crystalline NiW/HfSiO4 interface
functional: r2SCAN with HSE06 band edges
remark: a learned potential made the glass; doubtful
Schottky barrier Φp: 4.222 eV